Simulation summary

Crystal; Space group; System; Functional; Formation energy in the 0 charge state with the Fermi level at the valence band maximum [eV]; Formation energy in the -1 charge state with the Fermi level at the valence band maximum [eV]
Ti2Ni2GaSb; I-42d, #122; tin replacing antimony (SnSb), defect formation energy minimized over growth conditions; r²SCAN with HSE06 band edges; 0.77; 0.80